Computed values

When BaNdInO<sub>4</sub> [P2<sub>1</sub>/c, No. 14] is calculated with r2SCAN meta-GGA, the elastic constant (C11) is 194 GPa, the elastic constant (C12) is 76.4 GPa, the elastic constant (C13) is 84.1 GPa, the elastic constant (C22) is 206 GPa, the elastic constant (C23) is 58.8 GPa and the elastic constant (C33) is 170 GPa.
When Li<sub>2</sub>NbO<sub>3</sub> [C2/m, No. 12] is calculated with r2SCAN meta-GGA, the elastic constant (C44) is 49.0 GPa, the elastic constant (C55) is 47.5 GPa, the elastic constant (C66) is 103 GPa, the elastic constant (C15) is 33.5 GPa, the elastic constant (C25) is -13.3 GPa and the elastic constant (C35) is 4.8 GPa.
We ran r2SCAN meta-GGA on Sr<sub>2</sub>VO<sub>3</sub>(PO<sub>4</sub>) [Cm, No. 8] and found that its elastic constant (C44) is 39.5 GPa, its elastic constant (C55) is 45.9 GPa, its elastic constant (C66) is 21.7 GPa, its elastic constant (C15) is -15.4 GPa, its elastic constant (C25) is 25.3 GPa and its elastic constant (C35) is 4.9 GPa.
When C<sub>15</sub>H<sub>22</sub>O<sub>3</sub> [P1, No. 1] is calculated with r²SCAN+rVV10, the elastic constant (C45) is -0.2 GPa, the elastic constant (C46) is -0.8 GPa and the elastic constant (C56) is 0.8 GPa.
When hexagonal yttrium(III) hydroxide is calculated with r2SCAN meta-GGA, the elastic constant (C11) is 116 GPa, the elastic constant (C12) is 47.9 GPa, the elastic constant (C13) is 63.2 GPa, the elastic constant (C33) is 184 GPa and the elastic constant (C44) is 31.6 GPa.
We ran r2SCAN meta-GGA on Ni<sub>2</sub>CuGa [P4/mmm, No. 123] and found that its elastic constant (C11) is 274 GPa, its elastic constant (C12) is 124 GPa, its elastic constant (C13) is 168 GPa, its elastic constant (C33) is 235 GPa, its elastic constant (C44) is 127 GPa and its elastic constant (C66) is 97.5 GPa.
When NaGa(NH<sub>2</sub>)<sub>4</sub> (sodium tetraamidogallate) [P2<sub>1</sub>/c, No. 14] is calculated with r²SCAN+rVV10, the elastic constant (C46) is -1.2 GPa.
When Ni<sub>3</sub>Pd<sub>3</sub>Ge<sub>2</sub>Si [P-62m, No. 189] is calculated with r2SCAN meta-GGA, the elastic constant (C11) is 258 GPa, the elastic constant (C12) is 142 GPa, the elastic constant (C13) is 164 GPa, the elastic constant (C33) is 222 GPa and the elastic constant (C44) is 93.8 GPa.
We ran r²SCAN+U on BaCr<sub>2</sub>(SeO<sub>3</sub>)<sub>4</sub> [P-1, No. 2] and found that its elastic constant (C44) is 35.4 GPa, its elastic constant (C55) is 32.9 GPa, its elastic constant (C66) is 31.9 GPa, its elastic constant (C14) is -1.6 GPa, its elastic constant (C15) is 1.0 GPa and its elastic constant (C16) is 10.3 GPa.
When Tl2Zn(SO4)2·6H2O [P21/c] is calculated with r2SCAN meta-GGA, the elastic constant (C11) is 40.5 GPa, the elastic constant (C12) is 22.3 GPa, the elastic constant (C13) is 24.6 GPa, the elastic constant (C22) is 48.9 GPa, the elastic constant (C23) is 16.3 GPa and the elastic constant (C33) is 45.0 GPa.
We ran r²SCAN+rVV10 on C<sub>15</sub>H<sub>12</sub>N<sub>2</sub>OS [P-1, No. 2] and found that its elastic constant (C44) is 9.5 GPa, its elastic constant (C55) is 5.0 GPa, its elastic constant (C66) is 9.6 GPa, its elastic constant (C14) is 4.1 GPa, its elastic constant (C15) is -0.1 GPa and its elastic constant (C16) is -7.4 GPa.
When SrCoF<sub>6</sub> [R-3, No. 148] is calculated with r²SCAN+U, the elastic constant (C15) is 15.7 GPa.
When SrCu<sub>3</sub>Pd<sub>4</sub>O<sub>12</sub> [Im-3, No. 204] is calculated with r2SCAN meta-GGA, the elastic constant (C11) is 291 GPa, the elastic constant (C12) is 162 GPa and the elastic constant (C44) is 56.4 GPa.
We ran r2SCAN meta-GGA on BaIrGe<sub>2</sub> [Cmcm, No. 63] and found that its elastic constant (C11) is 149 GPa, its elastic constant (C12) is 39.9 GPa, its elastic constant (C13) is 88.9 GPa, its elastic constant (C22) is 98.9 GPa, its elastic constant (C23) is 45.5 GPa and its elastic constant (C33) is 127 GPa.
We ran r²SCAN+U on BaLuCo<sub>4</sub>O<sub>7</sub> [Pna2<sub>1</sub>, No. 33] and found that its elastic constant (C11) is 195 GPa, its elastic constant (C12) is 107 GPa, its elastic constant (C13) is 92.0 GPa, its elastic constant (C22) is 178 GPa, its elastic constant (C23) is 95.1 GPa and its elastic constant (C33) is 188 GPa.
When Ti<sub>5</sub>Co<sub>4</sub>Pd [P4/mmm, No. 123] is calculated with r2SCAN meta-GGA, the elastic constant (C11) is 224 GPa, the elastic constant (C12) is 102 GPa, the elastic constant (C13) is 137 GPa, the elastic constant (C33) is 217 GPa, the elastic constant (C44) is 79.3 GPa and the elastic constant (C66) is 80.5 GPa.